Simulation summary

the Bethe-Salpeter equation (on r2SCAN's bands) run on MgBeI4 (space group No. 88), gap: HSE06 finished: lowest singlet exciton binding energy from the Bethe–Salpeter equation = 0.436 eV
r2SCAN+U run on Fe5Ge3O12 (space group P1) finished: theoretical energy band gap = 0.95 eV
r2SCAN+rVV10 run on KRh2Te2 (space group No. 139) finished: crystallographic density Dx = 6.79 g/cm³, cohesive energy Ec = 4.02 eV per atom, D(EF) = 0.63 per eV per atom
HSE06 run on BiCl3 (space group No. 62) finished: theoretical smallest direct band-gap energy Eg,dir = 4.53 eV
r2SCAN run on MoIrSi (space group Pnma), no spin finished: heat of formation = -0.55 eV per atom
r2SCAN run on PbPtF6 (space group No. 166) finished: crystallographic density Dx = 7.87 g/cm³, decomposition energy ΔEd (compound minus competing phases) = 9 meV atom⁻¹, cohesive energy Ec = 3.71 eV per atom; vs experimental value: density 7.98 g/cm³ (BaGeF6 type, powder)
PBE run on MnFeCo2P2 (space group Pmn21) finished: magnetic moment = 0.85 μB per atom
r2SCAN run on K4OCl2 (space group No. 139) finished: theoretical energy band gap = 1.36 eV
LDA run on PbLuO2F (space group No. 62), compare: mixture finished: LDA-calculated energy gap = 2.83 eV
r2SCAN run on KMnGe (space group No. 129) finished: largest site-resolved magnetic moment = 4.00 Bohr magnetons, saturation magnetization = 0.59 T, unsigned degree of spin polarisation at EF = 100 %, E(lowest non-FM order) − E(FM) = 9 meV per magnetic atom
r2SCAN run on IrAu3Zn5 (space group No. 107) finished: heat of formation = -0.22 eV per atom
r2SCAN run on Cs2InBi (space group No. 57) finished: crystallographic density Dx = 5.38 g/cm³, decomposition energy ΔEd (compound minus competing phases) = 31 meV atom⁻¹, cohesive energy Ec = 1.98 eV per atom, D(EF) = 0.25 per eV per atom